First-principles data

When ZrSi3O8 in Fmm2 (-2% strain applied along the [001] axis) is calculated with PBE, the m_e* is 0.70 m0.
When an isolated sheet of Sb2SeTe2 (uniaxial strain ε_xx = +0.75%, x ∥ shortest lattice vector) is calculated with WC, the m_e* is 0.10 m0.
When the potassium lanthanum tin oxide KLaSn2O6 in P4/mmm (+2% strain applied along the [001] axis) is calculated with PBEsol, the m_e* is 0.20 m0.
When Al2TeSe in P6_3mc is calculated with LDA, the m_e* is 0.41 m0.
When Zn2SeTe in Pm (under biaxial strain of -2.25% in the (001) plane) is calculated with SCAN, the m_e* is 0.11 m0.
We ran PBEsol+D3 on CSiO4 in I4_1md (+2.4% strain applied along the [110] axis) and found that its m_e* is 0.51 m0.
When W4Se5Te3 in Cm is calculated with optB88-vdW (remark: doubtful: the k-points may have missed a band edge, or a crossing of bands), the m_e* is 0.47 m0.
We ran PBEsol on Ba3SnS5 in I4/mcm (+3% biaxial strain in the (001) plane, other dimensions held) and found that its m_e* is 0.72 m0.